First-principles data

Compound, Space group, Case, Functional, Remark, Result
ZnHg2SSe2, P3m1, under 1.5 GPa pressure, MS-B86bl, -, mean atomic volume 20.8 A^3/atom
Ir3Co, I4/mmm, +2% [001] uniaxial strain, DFT (PBEsol), doubtful, magnetocrystalline anisotropy K per atom (K > 0 for an easy axis) -0.519 meV per atom; K_MCA (> 0 for an easy axis) -6.257 MJ/m³
C2N2S3, Pnma, under 6 GPa pressure, HSE06+D3, -, "calculated direct gap E_g,dir 3.536 eV"
Zr3MoRu2Si3, Amm2, "uniaxial [001] strain of -1.5%, laterally clamped", optB88-vdW, "doubtful: the average over energy may be far from the value at the Fermi level itself, and can even change the other way", N(E) within ~0.2 eV of E_F 0.359 states/eV per atom
Sc3Au4, I4/mmm, -, HSE03, -, mean atomic volume 19.5 A^3/atom
Sr2Co3O3S2, Pbam, -, PET-OMat-S (machine-learned potential), not the ground state, mean atomic volume 15.0 A^3/atom
ScAuSn, P-62m, -, HSE12s, -, calculated E_g 0.00 eV
Ti5Si, R32, at 5 GPa, DFT (r2SCAN), -, N(E) within ~0.2 eV of E_F 0.779 states/eV per atom